DFT results

compound & symmetry & case & functional & remark & magnetic moment [μB per atom] \\
\hline
MnB4 (manganese tetraboride) & No. 58 & - & hybrid DFT (HSE06) & - & 0.15 \\
MnFeSi & No. 189 & (10-10)-oriented surface, film 5.5 angstroms in thickness & HSEsol & - & 1.95 \\
NbCoNiAl & No. 216 & (110)-oriented surface, film 10.4 angstroms in thickness & hybrid DFT (HSE06) & - & 0.50 \\
IrNiO4 & - & film, in (010) orientation,, thickness ≈ 12 Å, indexed as {110} in the underlying tetragonal cell & DFT (r2SCAN) & - & 0.20 \\
Fe5Al4Si & P4/mmm & (110) surface, 4.0 Å film & PBEsol+SOC & - & 0.90 \\
PuRu & No. 221 & (110)-oriented surface, film 7.0 angstroms in thickness & DFT (LDA) & doubtful & 2.18 \\
Ca2MnI6 & No. 148 & - & PBEsol+SOC & - & 0.56 \\
CeTeCl & - & film, in (001) orientation,, thickness of about 8 Å, with substitution of the outermost Te by Se & DFT (r2SCAN) & - & 0.33 \\
thortveitite-type cobalt(II) pyrophosphate & - & (110)-oriented surface, film 15.0 angstroms in thickness & DFT (r2SCAN) & doubtful: the cell isn't fully relaxed & 0.55 \\
CoIn & No. 191 & (10-11)-oriented surface, film 10.4 angstroms in thickness & DFT-PBEsol & - & 0.52 \\
Cs2NaTiBr6 & - & film, in (110) orientation,, thickness of about 8 Å, with substitution of the outermost Br by Cl & DFT-PBEsol & - & 0.10 \\
BaVF6 & No. 166 & (11-20)-oriented surface, film 3.7 angstroms in thickness & hybrid DFT (HSE06) & - & 0.12 \\
CrZn4 & I4/m & (110) surface, 8.4 Å film & DFT-PBEsol & - & 0.65 \\
RuCo2Ni2 & No. 12 & (100)-oriented surface, film 3.6 angstroms in thickness & hybrid DFT (HSE06) & - & 1.65 \\
MgIr2Sn2 & - & film, in (10-10) orientation,, film thickness ~12 Å, plane indexed on the ordered lattice, Co replacing the outermost Ir atoms & DFT (r2SCAN) & - & 0.21 \\
GdFe2B2 & No. 139 & (101)-oriented surface, film 10.0 angstroms in thickness & DFT-PBEsol & - & 1.56 \\
FePt4 & I4/m & (110) surface, 8.7 Å film & DFT-PBEsol & - & 0.79 \\
Fe3Al2B2 & No. 65 & (110)-oriented surface, film 5.7 angstroms in thickness & DFT (r2SCAN) & - & 0.76 \\
MnCo3Al2 & No. 123 & (101)-oriented surface, film 8.0 angstroms in thickness & DFT-PBEsol & - & 0.81 \\
CoPt2 & No. 139 & (100)-oriented surface, film 6.7 angstroms in thickness & HISS & - & 0.96 \\
Mn2CoAl & No. 99 & (110)-oriented surface, film 8.0 angstroms in thickness & hybrid DFT (HSE06) & - & 2.33 \\
CoNiCuAl & No. 216 & (110)-oriented surface, film 7.9 angstroms in thickness & DFT (r2SCAN) & - & 0.35 \\
CsMnInCl6 & No. 149 & (11-20)-oriented surface, film 9.8 angstroms in thickness & vdW-DF2 & - & 0.56 \\
YZrZn2 & - & film, in (110) orientation,, film thickness ~7 Å, plane indexed on the ordered lattice, Dy replacing the outermost Y atoms & DFT-PBEsol & - & 0.78 \\